Q: What does r2SCAN give for Ge4S2SeTe [Cm] (remark: doubtful: it relaxed to a cell whose proportions differ from the given one's by over 8%)?
A: The bulk modulus K is 27 GPa.

Q: What does r2SCAN give for Ir2In2B [Immm] (at a pressure of 4.5 GPa)?
A: The lowest zone-center optical phonon frequency (negative if imaginary) is 80.30 cm^-1.

Q: What does r2SCAN+SOC give for Cu2GeSe2Te [Imm2]?
A: The volume is 23.2 Å³ per atom.

Task: estimate the PBEsol result for PbSb2SnO6 [R3].
Answer: volume 18.7 Å³ per atom